Calculated properties

r²SCAN ΔSCF on r²SCAN+rVV10 geometries gives a C atom (in C2H6Al; bonded to 3 H and Al; C-Al 2.02 Å) of the adsorbed product of the step O-SiMe3* + Al2Me6 → O-Al2Me5* + SiMe4 (earlier: SiMe3(NMe2) binds at O-H and loses NMe2 as HNMe2) on hydroxylated α-Al2O3(0001) (15.3 bridging OH/nm²) (coverage 0.73 per nm²) (remark: not checked against measurements; the product may have lower forms) a core-level C 1s binding-energy shift (relative to C bonded to 3 H and Al in gaseous Al2Me6) of -1.18 eV, an initial-state part of the C 1s shift (relative to C bonded to 3 H and Al in gaseous Al2Me6) of -0.10 eV and a final-state (screening) part of the C 1s shift (relative to C bonded to 3 H and Al in gaseous Al2Me6) of -1.08 eV.